First-principles data

Calculations on lithiated spinel lithium manganese(III) oxide (ion: Li, by: vacancy, directions: 3) with a learned potential (on structures that it relaxed and DFT didn't) yield a 3D percolation barrier for lithium vacancy hopping, computed with a machine-learning force field (MLFF) of 0.23 eV.